Formula & Case & Theory & Remark & Local moment μ(OH) (within atomic spheres, t = 54.31 fs) [μB] \\
\hline
hydroxylated MgO(111), with 13.1 bridging OH per nm² & recoil ejection of OH from the surface, kick along the outward normal to the group OH as a whole, which has 3 O-Mg bonds to the surface and whose O lies 0.96 Å below the highest atom, 0.91 nm² cell at 0 K, one trajectory after a recoil of 6.9 eV & r²SCAN molecular dynamics & the fragment may still share charge with the slab where its flight was stopped & 0.00 \\